Computed values

SnGe (F-43m) by PBE+SOC (remark: doubtful) → density of states within about 0.2 eV of the Fermi level 0.041 states/eV per atom
Ti2ZnSi (Pmmm) by DFT-PBEsol → density of states within about 0.2 eV of the Fermi level 0.761 states/eV per atom, mean Fermi velocity 3.054 10⁵ m/s
Mo4Ta, (0001) film, about 14 Å thick ({111} on the underlying cubic axes) by DFT-PBEsol → density of states within about 0.2 eV of the Fermi level 0.726 states/eV per atom
HfO4V (Cmmm), (010)-oriented surface, 10.0 Å film by revPBE → density of states within about 0.2 eV of the Fermi level 0.339 states/eV per atom, largest spin moment on one atom 1.309 μB
face-centered cubic Au, (001)-oriented surface, 16.3 Å film by LDA (VWN) → density of states within about 0.2 eV of the Fermi level 0.269 states/eV per atom
NW (P6_3mc), (11-20)-oriented surface, 4.3 Å film by DFT-PBEsol → density of states within about 0.2 eV of the Fermi level 0.302 states/eV per atom
Co2Si2Zr (I4/mmm), (100)-oriented surface, 3.7 Å film by DFT-PBEsol → density of states within about 0.2 eV of the Fermi level 0.882 states/eV per atom
Fe2SeTe (P4/nmm) by DFT (LDA) → density of states within about 0.2 eV of the Fermi level 0.755 states/eV per atom, spin polarisation near the Fermi level 14.08 %, largest spin moment on one atom 2.186 μB